DFT results

When a (100)-oriented surface of α-zirconium monosilicide in Pnma, No. 62 (10.4 Å thick film) is calculated with DFT (PBEsol), the surface energy is 2.59 J/m2. When a (010)-oriented surface of zinc orthostannate (Zn2SnO4) in Pbam, No. 55 (4.9 Å thick film) is calculated with r2SCAN meta-GGA, the surface energy is 0.61 J/m2. We ran DFT (PBEsol) on a (110)-oriented surface of Pb2OFCl in Cmme, No. 67 (5.3 Å thick film) (remark: doubtful: it includes the strain energy of another functional's geometry) and found that its surface energy is 0.34 J/m2. When a (100)-oriented surface of lithium cyanamide (Li2CN2) in I4/mmm, No. 139 (7.4 Å thick film) is calculated with MACE-MPA-0 (machine-learned potential), the surface energy is 0.49 J/m2.